DFT results

When the Y-Zr-Zn compound YZrZn6 (space group P-6m2) is calculated with r²SCAN-L, the volume is 17 Å³ per atom.